polar orthorhombic (Pca21) HfO2 with Ga on 9.38% of the cation sites and V on 9.38% of the cation sites, stress-free, one quasi-random Hf26Ga3V3O64 cell, single domain, axis 1 the long one and 3 along the polarization as counted from fluorite by LDA (remark: not checked against measurements) -> piezoelectric constant e31 -1.81 C/m², piezoelectric constant e32 -1.98 C/m², piezoelectric constant e15 -0.14 C/m², piezoelectric constant e24 0.82 C/m²